CH<sub>2</sub>CH* → CH<sub>2</sub>* + CH* on Ru(0001) by harmonic transition-state theory on RPBE//rev-vdW-DF2 → base-10 logarithm of the forward reaction rate constant in s⁻¹ at 200 °C 3.1, base-10 logarithm of the forward reaction rate constant in s⁻¹ at 300 °C 5.0, base-10 logarithm of the forward reaction rate constant in s⁻¹ at 400 °C 6.3, 300 °C reverse rate constant per site at unit coverages, log10(k/s⁻¹) 1.6